Computed values

| Crystal | System | Theory | Remark | Mixing enthalpy ΔH_mix with respect to TiSSe and TiSTe in the same 2D structure [meV per atom] |
|---|---|---|---|---|
| S4SeTe3Ti4 | atomically thin sheet | CHGNet 0.3.0 (machine-learned potential) | doubtful: the cell and its end members may not have kept one structure | -3.139 |